{"formula": "delta′-niobium mononitride(10-10) slab", "sg": "No. 194", "case": "7.7 Å film", "xc": "PBEsol", "surface energy γ [J m-2]": 2.5}
{"formula": "ScPO4", "sg": "I-4", "case": "(100) surface, 11.4 Å film", "xc": "r²SCAN", "surface energy γ [J m-2]": 0.9}
{"formula": "trigonal ordered ZnS0.5Se0.5(11-20) slab", "sg": "No. 156", "case": "5.9 Å film", "xc": "PET-OMat-S (machine-learned potential)", "surface energy γ [J m-2]": 0.3}
{"formula": "trigonal ordered Cd0.5Zn0.5Te(11-20) slab", "sg": "No. 156", "case": "11.0 Å film", "xc": "r²SCAN", "surface energy γ [J m-2]": 0.2}